compound	symmetry	case	method	remark	result	measured
PtAs2 (platinum diarsenide)	C2/c	-	PBEsol	-	calculated band gap 0.39 eV	PtAs2 (Pa-3): band gap = 0.8 eV (thermal gap)
NaAuP2	Cm	-	MACE-MPA-0 (machine-learned potential)	-	average volume per atom 23.6 Å³/atom	-
alpha-lead dioxide	-	-	PET-OMAD-S+D3(BJ) (machine-learned potential)	-	lowest q = 0 optical phonon frequency ν_opt (minus sign if imaginary) 69.14 cm^-1	-
GaAl3P2As2	Pmm2	under 1.5 GPa	r²SCAN50	-	calculated band gap 4.13 eV	-
CuAg3In	Cm	-	PET-OMAD-S (machine-learned potential)	-	formation energy from the elements 0.01 eV atom⁻¹	-
VW	Fd-3m	-0.75% biaxial strain parallel to (111)	r²SCAN	-	average volume per atom 14.5 Å³/atom	-
LaAgMgAl4	P4/mmm	-	HSE06	-	average volume per atom 21.3 Å³/atom	-
MgNiP	P-6m2	-	SevenNet-l3i5 (machine-learned potential)	-	formation energy from the elements -0.56 eV atom⁻¹	-
La2YTi	Pmmm	-	rev-vdW-DF2	-	average volume per atom 29.1 Å³/atom	-
PbO (lead(II) oxide)	Imm2	+0.8% biaxial strain parallel to (001)	MACE-MPA-0 (machine-learned potential)	-	energy relative to the unstrained structure 0.519 meV per atom; mean biaxial stress (tension positive) 0.458 GPa	-
B2NP	P-4m2	+3% (110) biaxial strain, out-of-plane dimension fixed	HSE06	-	calculated smallest valence-to-conduction band gap at the same k-point 2.266 eV	-
Ni2In-type Fe2Ge	-	-	r²SCAN	doubtful	lowest q = 0 optical phonon frequency ν_opt (minus sign if imaginary) -344.6 cm^-1	-